First-principles data

ArK<sub>2</sub>Te [Fm-3m]
functional: HSE06
calculated smallest valence-to-conduction band separation at the same k-point: 3.46 eV